Computed values

crystal	symmetry	system	theory	result
LaGa2Si2	P-3m1, no. 164	-	DFT (r2SCAN)	unit-cell parameter a 4.290 Å; c-axis length 6.836 Å
IrCu	-	film, in (100) orientation,, roughly 11 Å in thickness, corresponding to a {111} face of the cubic parent	DFT (PBEsol)	unit-cell parameter a 2.678 Å; cell length b 4.509 Å; mean distance to the closest neighbouring atom 2.562 Å; thickness between the outermost atoms 8.692 Å
Hf6CN5	C2/m	-	DFT (PBEsol)	unit-cell parameter a 13.94 Å; cell length b 3.194 Å; c-axis length 6.383 Å; crystal density 13.85 g cm⁻³; mean distance to the closest neighbouring atom 2.240 Å; conventional unit cell angle β 103.3 degrees
NbMoSe4	Cm, no. 8	-	r²SCAN+D3(BJ)	unit-cell parameter a 5.862 Å; cell length b 3.385 Å; c-axis length 12.89 Å; crystal density 6.630 g cm⁻³; mean distance to the closest neighbouring atom 2.560 Å; mean nearest-neighbour (NN) distance of molybdenum for a coordination number of 6 2.543 Å
Y5N	R-3m	-	DFT (r2SCAN)	unit-cell parameter a 3.538 Å; c-axis length 44.75 Å
La2Cr2C3	C2/m, no. 12	-	DFT (r2SCAN)	unit-cell parameter a 10.34 Å; cell length b 3.587 Å; c-axis length 5.913 Å
Sc3GaAl2N6	Cm, no. 8	O incorporated on the N sublattice (next to 3 Al and 1 Sc), dopant: O, 5.56%	DFT (r2SCAN)	unit-cell parameter a 11.29 Å; cell length b 3.361 Å; c-axis length 7.697 Å; average nearest-neighbor distance at the 4-coordinate dopant site 2.051 Å; atomic volume change ΔΩ/Ω_0 -0.596 %
Ta2W4CN5	P3m1, no. 156	-	DFT (r2SCAN)	unit-cell parameter a 2.899 Å; c-axis length 17.16 Å
Sn2PtSe6	P-31m	-	r²SCAN+rVV10	unit-cell parameter a 6.546 Å; c-axis length 6.126 Å; crystal density 6.619 g cm⁻³; mean distance to the closest neighbouring atom 2.562 Å; mean nearest-neighbour (NN) distance of tin for a coordination number of 6 2.709 Å
MgZn7S5Se3	P3m1, no. 156	As incorporated on the S sublattice (site 5 of 5), 1 out of 15	DFT (r2SCAN)	unit-cell parameter a 3.902 Å; c-axis length 25.77 Å; average nearest-neighbor distance at the 4-coordinate dopant site 2.453 Å; atomic volume change ΔΩ/Ω_0 0.609 %
YCu4Ga	Cmmm, no. 65	Zn incorporated on the Ga sublattice, 1 out of 6	DFT (r2SCAN)	unit-cell parameter a 5.042 Å; cell length b 8.691 Å; c-axis length 4.100 Å; average nearest-neighbor distance at the 8-coordinate dopant site 2.514 Å; atomic volume change ΔΩ/Ω_0 -0.084 %
MnIrPtGa	I-4m2, no. 119	-	DFT (r2SCAN)	unit-cell parameter a 4.039 Å; c-axis length 6.980 Å
Ag3HfF7	Cm, no. 8	Cl incorporated on the F sublattice (site 2 of 5), dopant: Cl, 3.57%	DFT (PBEsol)	unit-cell parameter a 7.518 Å; cell length b 7.948 Å; c-axis length 6.310 Å; mean nearest-neighbor distance d_NN of the dopant site 2.424 Å; atomic volume change ΔΩ/Ω_0 2.541 %
Cd3Zn5S5Se3	Cm	-	DFT (r2SCAN)	unit-cell parameter a 27.17 Å; cell length b 3.976 Å; c-axis length 6.969 Å
antiperovskite Sc3InN	Pm-3m	Ge substituting for In, 1 in 7	DFT (r2SCAN)	unit-cell parameter a 4.439 Å; average nearest-neighbor distance at the 12-coordinate dopant site 3.108 Å; atomic volume change ΔΩ/Ω_0 -1.067 %
GaAl3P3Sb	R3m	As substituting for P, 8.33% As	hybrid DFT (HSE06)	unit-cell parameter a 8.002 Å; c-axis length 9.790 Å; average nearest-neighbor distance at the 4-coordinate dopant site 2.476 Å; atomic volume change ΔΩ/Ω_0 0.687 %
rubidium hexachlorotellurate	I4/m, no. 87	Sb incorporated on the Te sublattice, 1 out of 4	DFT (r2SCAN)	unit-cell parameter a 7.258 Å; c-axis length 10.28 Å; average nearest-neighbor distance at the 6-coordinate dopant site 2.516 Å; atomic volume change ΔΩ/Ω_0 -0.761 %
Hg2Zn2S3Se	Pm	Cl substituting for S (site 2 of 3), 1 in 12	DFT (r2SCAN)	unit-cell parameter a 7.043 Å; cell length b 4.081 Å; c-axis length 7.108 Å; average nearest-neighbor distance at the 4-coordinate dopant site 2.808 Å; atomic volume change ΔΩ/Ω_0 2.941 %
Ba2SbH	P4/nmm, no. 129	-	hybrid DFT (HSE06)	unit-cell parameter a 5.138 Å; c-axis length 9.701 Å; crystal density 5.154 g cm⁻³; mean distance to the closest neighbouring atom 2.859 Å; mean nearest-neighbour (NN) distance of antimony for a coordination number of 14 3.780 Å
lanthanum(III) oxide	R-3c, no. 167	S incorporated on the O sublattice, 1 out of 18	hybrid DFT (HSE06)	unit-cell parameter a 6.276 Å; c-axis length 16.09 Å; average nearest-neighbor distance at the 4-coordinate dopant site 2.890 Å; atomic volume change ΔΩ/Ω_0 3.842 %
Ga11SnP4As4Sb4	Cm, no. 8	-	DFT (r2SCAN)	unit-cell parameter a 11.47 Å; cell length b 8.317 Å; c-axis length 13.56 Å
CaTi2Ga4	I4/mmm	-	DFT (r2SCAN)	unit-cell parameter a 6.850 Å; c-axis length 5.292 Å; crystal density 5.548 g cm⁻³; mean distance to the closest neighbouring atom 2.732 Å; minimum nearest-neighbour distance 2.646 Å
Pt5Au4	I4/mmm	-	DFT (r2SCAN)	unit-cell parameter a 8.577 Å; c-axis length 3.967 Å; crystal density 20.07 g cm⁻³; mean distance to the closest neighbouring atom 2.819 Å; minimum nearest-neighbour distance 2.819 Å
ordered Mg0.125Cd0.875Te	Fmm2, no. 42	-	DFT (r2SCAN)	unit-cell parameter a 9.258 Å; cell length b 18.51 Å; c-axis length 13.09 Å
RbK3Cu2As2	Pm, no. 6	-	DFT (r2SCAN)	unit-cell parameter a 6.183 Å; cell length b 5.910 Å; c-axis length 6.532 Å
Cu3Au-type PtCu3	-	Fe incorporated on the Pt sublattice, 1 out of 8	DFT (r2SCAN)	unit-cell parameter a 3.676 Å; average nearest-neighbor distance at the 12-coordinate dopant site 2.571 Å; atomic volume change ΔΩ/Ω_0 -0.603 %
NbTe3	-	Ta incorporated on the Nb sublattice in a sheet, 1 out of 8	DFT (r2SCAN)	unit-cell parameter a 3.676 Å; cell length b 8.676 Å; thickness between the outermost atoms 4.463 Å; average nearest-neighbor distance at the 8-coordinate dopant site 2.894 Å; change in the in-plane area per atom 0.118 %
HfZrIr6	P4/mmm	W substituting for Zr, 1 in 4	DFT (r2SCAN)	unit-cell parameter a 5.565 Å; c-axis length 3.943 Å; average nearest-neighbor distance at the 12-coordinate dopant site 2.731 Å; atomic volume change ΔΩ/Ω_0 -0.850 %
ruthenium oxide	Pa-3, no. 205	Sc incorporated on the Ru sublattice, 1 out of 8	DFT (r2SCAN)	unit-cell parameter a 4.874 Å; average nearest-neighbor distance at the 6-coordinate dopant site 2.104 Å; atomic volume change ΔΩ/Ω_0 2.200 %
HfTiAuCu	P4mm, no. 99	Co incorporated on the Cu sublattice, dopant: Co, 12.5%	DFT (r2SCAN)	unit-cell parameter a 3.294 Å; c-axis length 6.143 Å; average nearest-neighbor distance at the 9-coordinate dopant site 2.758 Å; atomic volume change ΔΩ/Ω_0 -0.341 %
BaNiO3	P63mc	Na substituting for Ni, 1 in 6	DFT (PBEsol)	unit-cell parameter a 5.562 Å; c-axis length 4.964 Å; average nearest-neighbor distance at the 6-coordinate dopant site 2.237 Å; atomic volume change ΔΩ/Ω_0 2.664 %
RhPdNiAl	F-43m, no. 216	Zn incorporated on the Ni sublattice, 1 out of 8	DFT (r2SCAN)	unit-cell parameter a 5.954 Å; average nearest-neighbor distance at the 8-coordinate dopant site 2.575 Å; atomic volume change ΔΩ/Ω_0 0.644 %